Simulation summary

[transition-state theory on r²SCAN-D4//PBE0-D3(BJ)] gas-phase reaction GaMe2(nBu) → GaHMe2 + C4H8, C4H8: 1-butene (remark: not checked against measurements): lg(k∞/s⁻¹) at T = 200 °C = -0.6, lg(k∞/s⁻¹) at T = 300 °C = 1.9, lg(k∞/s⁻¹) at T = 400 °C = 3.6